We ran r²SCAN on LuAlCO in R3̄m and found that its energy of formation is -1.88 eV/atom.

We ran r²SCAN on AcPdBi₂ in P4/nmm and found that its volume is 29.6 Å³/atom.

When Co₂CuGa₄ in R3̄m is calculated with r²SCAN, the energy of formation is -0.12 eV/atom.

We ran r2SCAN+rVV10 on KNa₂BN₂ in I4/mmm and found that its volume is 14.9 Å³/atom.

When the (100) AcSBr surface in Pnma is calculated with r2SCAN+rVV10, the surface energy is 0.59 J/m2.

When Cu₂ZnHfTe₄ in P4̄2m is calculated with r2SCAN+rVV10, the volume is 27.3 Å³/atom.

When the (331) Cu surface is calculated with r²SCAN, the work function is 4.45 eV. As measured, Cu (Fm-3m) has a work function of 4.59 eV.

When BaBe₃O₄H₂ in Ama2 is calculated with r²SCAN, the volume is 8.8 Å³/atom.

We ran r2SCAN+rVV10 on CsN3 in Pnma and found that its volume is 23.1 Å³/atom.

When the (112̄0) LiSrPd surface in P6₃/mmc is calculated with r²SCAN, the work function is 2.54 eV.

We ran r²SCAN on BiPO₄ in I4₁/amd and found that its hole self-trapping energy is 0.74 eV and its depth of the self-trapped hole's level is 2.16 eV.

We ran r²SCAN on the (331) Heusler Au₂ZrIn surface and found that its work function is 4.55 eV.

When stannite-type Cu₂ZnSiTe₄ is calculated with r2SCAN+rVV10, the density is 5.80 g/cm³, the energy above competing phases is 9 meV/atom and the cohesive energy is 3.30 eV/atom. Experiment gives it a density of 5.77 g/cm³ (stannite, 300 K, X-ray).

We ran r²SCAN on Li₂PdH in P3m1 and found that its volume is 11.6 Å³/atom.

When F on Ge(111) at +0.7% strain is calculated with VASP (PBE) (remark: counted from the hydrogen-terminated face), the added surface stress is -0.916 N/m.

We ran VASP (PBEsol with hybrid band edges) on SnS, doped with 10^16.3 cm⁻³ Na, grown at 300 °C with anion share 1 (remark: an upper limit) and found that its log10 of the compensating charge per cm³ is 12.

When cubic CsHgCl₃ in Pm3̄m is calculated with HSE06+D3, the theoretical band gap is 0.50 eV.

When the (001) surface of LaNi3CuZn in P2/m is calculated with r²SCAN, the barrier to splitting adsorbed NH3 in r2SCAN is 0.72 eV, the barrier to splitting gaseous NH3 in r2SCAN is 0.02 eV, the energy of NH3's fragments side by side in r2SCAN is -1.88 eV, the transition-state energy for splitting NH3 in r2SCAN is 0.02 eV and the adsorption energy of whole NH3 in r2SCAN is -0.70 eV.

When the (0001) Al₃BPN₃ surface in P3m1 is calculated with r²SCAN (remark: may be polar), the surface energy is 2.73 J/m2.

We ran our DFT code (PBE, 216 sites) and PyCCE on the diamond NV⁻ colour centre with strain components of (+2, +2, +2)% at a ¹³C concentration of 1.1% and found that its nuclear memories per centre is 0.397 and its Ramsey time T2* is 1.64 µs.

When YCI in C2/m is calculated with r2SCAN+rVV10, the density is 5.14 g/cm³, the energy above competing phases is -23 meV/atom, the cohesive energy is 5.56 eV/atom and the states at Fermi level is 0.33 per eV per atom.

We ran r2SCAN+rVV10, against HSE06's band edges on a H interstitial defect in In₂ThI₆ in P2₁/c and found that its defect's donor level, below the conduction-band bottom is 1.94 eV, its interstitial hydrogen's acceptor level above the valence-band top is 1.00 eV and its defect's deepest level, from the nearer band edge is 1.00 eV.

When GaAs:Mg (N_Mg = 10^17 cm⁻³, T_growth = 400 °C, anion share = 0) is calculated with VASP (PBEsol), the log10 of the holes per cm³ is 17.01, the log10 of the solubility per cm³ is 17.54 and the supersaturation is -0.0780 eV.

We ran r2SCAN+rVV10 on the (001) surface of CrTh2N3 in Immm and found that its surface energy is 1.72 J/m2.